- Ge2BiSb3Te8 [P1], neutral copper interstitial defect (Cu(i)), 28-atom cell, from the pure elements: DFT-PBEsol formation energy 0.47 eV
- AgTaS3 [Cmcm], neutral Cu interstitial, 30-atom cell, from the pure elements: DFT (r2SCAN) (remark: doubtful: it includes the strain energy of another functional's geometry) formation energy 0.88 eV
- Ga5PAs2Sb2 [Cm], neutral antisite arsenic on the gallium sublattice (As(Ga)) (site 3 of 5), 30-atom cell, from the pure elements: DFT-PBEsol formation energy 1.50 eV
- Zr2Rh [I4/mcm], neutral Rh vacancy, 24-atom cell, Rh-rich: DFT-PBEsol formation energy 2.92 eV
- Ga5AlN6 [Cm], neutral Ga vacancy (site 4 of 5), 36-atom cell, from the pure elements: PBE+D3(BJ) (remark: doubtful: it includes the strain energy of another functional's geometry) formation energy 7.47 eV
- MgGaN [P4/nmm], neutral Ga-on-Mg antisite, 24-atom cell, from the pure elements: PET-OMat-S (machine-learned potential) formation energy 1.63 eV
- Y2Sc5N7 [R-3m], neutral Sc vacancy (site 3 of 3), 42-atom cell, from the pure elements: DFT-PBEsol formation energy 9.79 eV
- Bi5SbTe9, neutral tellurium vacancy defect (Vac(Te)) (site 7 of 9) in a sheet, 30-atom cell, from the pure elements: PET-OMAD-S (machine-learned potential) formation energy 1.30 eV